Computed values

At the TM level, Rh substituting for Ge in Cu2ZnGeTe4 (space group I-42m) (1 in 5) (remark: doubtful: it includes the strain energy of another functional's geometry) shows a substitution energy of 0.90 eV.
At the r²SCAN level, Ba2CuGa3Ge4 (space group P-4m2) shows a lattice constant a of 4.643 Å and a lattice constant c of 10.21 Å.
According to HSEsol, La2IrPd(110) surface (space group #123) (film 10.1 angstroms in thickness) (remark: doubtful: it includes the strain energy of another functional's geometry) has a surface energy of 0.83 J/m2.
According to vdW-DF-cx, Ru2Ag3AuO10 (space group #25) has a net magnetic moment of 0.02 μB/atom.
At the rev-vdW-DF2 level, a two-dimensional (2D) nanosheet of Hf2VS2Se4 (space group #8) (2-layer) shows a net magnetic moment of 0.13 μB/atom.
According to PET-MAD-S 1.6+D3(BJ) (machine-learned potential), HfZr2TiS8 (space group #3) has a volume of 21.7 Å³/atom.
At the HISS level, CsAlCl4 (space group Pnma) shows a calculated widest gap near the Fermi level of 7.636 eV and a calculated gap between filled and empty levels of 7.636 eV.
According to GGA-PBEsol, USiS(100) surface (space group #129) (film 9.3 angstroms in thickness) has a net magnetic moment of 0.60 μB/atom.
According to HSE06+D3, a two-dimensional (2D) nanosheet of ReSTe (space group #2) (2-layer) has an electron affinity of 3.85 eV.
According to r²SCAN-L, Hf2Ni2Ga(100) surface (space group #127) (film 10.3 angstroms in thickness) has a density of states within about 0.2 eV of the Fermi level of 0.822 states/eV per atom.
At the HSE06+D3(BJ) level, a chlorine-on-selenium substitution (Cl_Se) in HfTaS2Se2 (space group #164) (substitution level 1/8) shows a density of states within about 0.4 eV of the Fermi level of 0.235 states/eV per atom.
According to SevenNet-0 (machine-learned potential), LuTi2Ir2 (space group Fmmm) (remark: doubtful: it relaxed to a cell whose proportions differ from the given one's by over 8%) has a shear modulus (Hill average) of 31.37 GPa, a Young's modulus (Hill average) of 87.49 GPa, an elastic constant C11 of 163.3 GPa, an elastic constant C12 of 127.6 GPa, an elastic constant C13 of 113.6 GPa and an elastic constant C33 of 214.9 GPa.